Task: estimate the a learned potential, quasi-harmonic to first order, on a structure that the potential relaxed and DFT didn't result for Hf3W2Ga3H (P63/mcm, hexagonal).
Answer: average linear thermal expansion coefficient at 300 K (machine-learning potential) 9.8 ppm/K, mean αL (ML potential, 300–1000 K) 10.7 ppm/K, mean Grüneisen constant at 300 K using a machine-learned force field 2.10, (∂P/∂T)_V at 300 K from a machine-learned interatomic potential 5.09 MPa/K, lattice thermal expansion coefficient (1/a)(da/dT) at 300 K with an ML potential 9.5 ppm/K and coefficient of thermal expansion in the b direction at 300 K calculated with a machine learning interatomic potential 9.5 ppm/K